Computed values

[r²SCAN] AgGa2AsS2 (space group P63mc, hexagonal): heat of formation = -0.57 eV/atom
[r²SCAN+U] NiSnGe2O7 (space group P1) (remark: the magnetic order is undecided): maximum on-site magnetic moment = 1.72 Bohr magnetons, saturation magnetization = 0.00 T, ferromagnetic stabilization energy relative to the lowest competing magnetic order = 0.0 meV per magnetic atom